With transition-state theory on rev-vdW-DF2//r²SCAN+rVV10, we obtain for the reaction O-SiMe3* + O3 → O-SiMe2(CH2-OOOH)* (oxidant's insertion; following O-H* + SiMe3(NMe2) → O-SiMe3* + HNMe2; the grafted Si is bonded to one O of the surface) on alpha-cristobalite SiO2 (101) surface, single silanol coverage 4.9 /nm² (cell cross-section 1.63 nm² parallel to the surface) (remark: not checked against measurements; a spin crossing wasn't calculated; one determinant describes ozone poorly) a log10(rate/s⁻¹) per free site from the gas at 1 Torr, 100 °C of -3.0, a log10(rate/s⁻¹) per free site from the gas at 1 Torr, 200 °C of -1.9, a log10(rate/s⁻¹) per free site from the gas at 1 Torr, 300 °C of -1.0, a log10(rate/s⁻¹) per free site from the gas at 1 Torr, 400 °C of -0.4, a common logarithm of the rate constant in s⁻¹ for the adsorbed reactant to cross the barrier at 100 °C of 3.9 and a common logarithm of the rate constant in s⁻¹ for the adsorbed reactant to cross the barrier at 200 °C of 5.7.

With transition-state theory on r²SCAN+rVV10, we obtain for the etch step (*Si)3SiH + HCl(g) → (*Si)2SiHCl + *SiH (HCl breaking the Si-Si back bond) on mono-H-terminated Si(111), one H per top-layer Si (simulation cell with a 1.15 nm² cross-section parallel to the surface) (remark: this method missed its lab check on barriers) a log10(rate/s⁻¹) per free site, from the gas at 1 Torr and 25 °C of -23.9, a log10(rate/s⁻¹) per free site, from the gas at 1 Torr and 250 °C of -12.3, a log10(rate/s⁻¹) per free site, from the gas at 1 Torr and 600 °C of -5.9 and a lg(k/s⁻¹) at 25 °C, reactant already adsorbed of -16.7.